When YPd2Al3 in P6/mmm is calculated with vdW-DF3-opt2, the ΔEf is -0.86 eV atom⁻¹. We ran LDA on Pt5AlSn in P4/mmm and found that its ΔEf is -0.54 eV atom⁻¹. We ran HSE06 on HfZrTi2Si2 in Cm and found that its ΔEf is -0.75 eV atom⁻¹. When TiAuAl in P-62m is calculated with optB86b-vdW, the ΔEf is -0.46 eV atom⁻¹. We ran PBEsol on BaCaAuBi in F-43m and found that its ΔEf is -0.81 eV atom⁻¹. When AlB2-type hafnium diboride is calculated with PET-OMAD-S (machine-learned potential), the ΔEf is -1.05 eV atom⁻¹. Measurements on it find a formation enthalpy of -336.6 kJ/mol, or -1.163 eV/atom (hexagonal, 298 K). We ran rev-vdW-DF2 on NbSeS4 in C2/c and found that its ΔEf is -0.54 eV atom⁻¹. We ran WC on ordered W0.5Mo1.5Ta in Cmm2 and found that its ΔEf is -0.05 eV atom⁻¹. When NbZn2Al in P4/mmm is calculated with PBEsol, the ΔEf is -0.30 eV atom⁻¹. We ran PBEsol on B2Al3P3Sb2 in R3m and found that its ΔEf is 0.00 eV atom⁻¹. When NiRhAl2 in P4/mmm is calculated with PBEsol, the ΔEf is -0.84 eV atom⁻¹. We ran HSE06 on Au2Al in Cmc21 and found that its ΔEf is -0.32 eV atom⁻¹. Experiment gives Au2Al (γ) a formation enthalpy of -0.3617 eV/atom.